Ba13Ni2Zn4 [Immm] by r2SCAN → heat of formation -0.03 eV/atom
hafnium iridium aluminum boride (Hf₂Ir₅AlB₂) [P4/mbm, #127] by PBE → cell volume per atom 13.8 Å³/atom
platinum tin fluoride (PtSnF₈) [C2, #5] by HSE06 → calculated band gap 4.37 eV
ThYPSe₃ [P2₁/m, #11] by r2SCAN+rVV10 → cell volume per atom 23.2 Å³/atom
YS2 [P21/c] by HSE06 → calculated band gap 1.12 eV
rubidium platinum hydride (Rb₂PtH₆) [Fm3̄m, #225] by r2SCAN → net spin moment 0.00 Bohr magnetons per atom
intermetallic Fe₃Co [P4/mmm, #123] by r2SCAN → net spin moment 2.47 Bohr magnetons per atom; vs experiment: Fe3Co (phase not stated): saturation moment per atom 2.5 μB (approximate peak value of Fe-Co alloys near this composition)
lead scandium oxide (PbSc₂O₄) [Pmmn, #59] by r2SCAN+rVV10 → heat of formation -3.01 eV/atom